According to r²SCAN, the (1 1 0) surface of monoclinic Bi2InLa (P21/m) has a surface energy of 0.57 J/m^2. According to GGA-PBEsol, the (1 1 4) surface of tetragonal Be4Fe5OsSi6 (P4/mmm) (spin polarisation off) has a surface energy of 2.56 J/m^2. At the r²SCAN level, the (3 3 1) surface of cubic AsCoMn (F-43m) shows a surface energy of 1.60 J/m^2. At the r²SCAN level, the (1 0 0) surface of α-sodium molybdate (remark: may be polar) shows a surface energy of 1.38 J/m^2. At the r²SCAN level, the (2 3 0) surface of orthorhombic Al2LiN4V (Pmn21) shows a surface energy of 1.84 J/m^2. At the r²SCAN level, the (010) surface of TiIr3O8 (Immm) shows a surface energy of 1.47 J/m^2. According to r²SCAN, the (112) surface of MgNbB4 (Immm) has a surface energy of 2.56 J/m^2. According to r²SCAN, the (0 0 1) surface of orthorhombic copper(III) oxide (Cu2O3) (Fdd2) (remark: may be polar) has a surface energy of 0.92 J/m^2. According to r²SCAN, the (0 0 1) surface of monoclinic O3ScTi (Cc) has a surface energy of 1.25 J/m^2. According to r²SCAN, the (1 1 0) surface of cubic Au3Ge2P6Si3 (I-43m) (remark: perhaps lowered by a distortion) has a surface energy of 0.95 J/m^2. According to r²SCAN, the (2-1-13) surface of rhombohedral O9Te3Tl4 (R3) (remark: perhaps lowered by a distortion) has a surface energy of 0.26 J/m^2. According to r²SCAN, the (10-14) surface of rhombohedral Be3NiTa2 (R-3m) has a surface energy of 2.90 J/m^2. At the r²SCAN level, the (3 1 0) surface of orthorhombic lanthanum disilicate (La2Si2O7) (Pnma) shows a surface energy of 1.03 J/m^2. According to r²SCAN, the (0001) surface of trigonal CsO6SbTi2 (P-3) has a surface energy of 0.02 J/m^2. At the r²SCAN level, the (11-23) surface of LiNbO3-type nickel titanate shows a surface energy of 1.61 J/m^2. At the r2SCAN+U level, the (10-10) surface of rhombohedral F6FeRb (R-3) shows a surface energy of 0.13 J/m^2. According to r²SCAN, the (10-10) surface of hexagonal Hf2N3Sc (P63mc) has a surface energy of 2.02 J/m^2. According to r²SCAN, the (1 1 0) surface of orthorhombic Ba3IrO9Sc2 (Immm) has a surface energy of 1.19 J/m^2. According to r²SCAN, the (1 1 -1) surface of monoclinic Br3I3Zn2 (C2) (remark: may be polar) has a surface energy of 0.21 J/m^2. At the r²SCAN level, the (2 0 1) surface of cubic CdSeTe (P213) shows a surface energy of 0.29 J/m^2. At the r²SCAN level, the (1 1 1) surface of monoclinic N7Zr8 (C2/m) shows a surface energy of 2.04 J/m^2. At the r2SCAN+rVV10 level, the (2 1 0) surface of monoclinic BrCl5Rb2 (P21/m) shows a surface energy of 0.22 J/m^2. According to r²SCAN, the (2 1 1) surface of cubic germanium nitride (Ge3N4) (P-43m) has a surface energy of 1.65 J/m^2. At the r²SCAN level, the (0 1 0) surface of orthorhombic AlGaO5Ti (Amm2) shows a surface energy of 1.24 J/m^2. At the r²SCAN level, the (1 1 1) surface of cubic Bi2CdSe4 (Fd-3m) (remark: may be polar) shows a surface energy of 0.47 J/m^2. According to r²SCAN, the (001) surface of Ca6Al4Sb7As (Pm) has a surface energy of 0.53 J/m^2. At the r²SCAN level, the (01-12) surface of Cs2NaAs3O9 (R3) shows a surface energy of 0.22 J/m^2. According to r2SCAN+rVV10, the (110) surface of chalcopyrite CdSnAs2 (I-42d) has a surface energy of 0.68 J/m^2. According to r²SCAN, the (0001) surface of GaAl3O6 (R-3) has a surface energy of 1.52 J/m^2. According to r2SCAN+rVV10, the (3 1 1) surface of cubic AgIn5S8 has a surface energy of 0.59 J/m^2. According to r²SCAN, the (0001) surface of trigonal bismuth pyrotitanate (Bi2Ti2O7) (P31) (remark: perhaps lowered by a distortion) has a surface energy of 0.84 J/m^2. At the r²SCAN level, the (2 2 1) surface of L12 titanium trialuminide (Pm-3m) shows a surface energy of 1.40 J/m^2.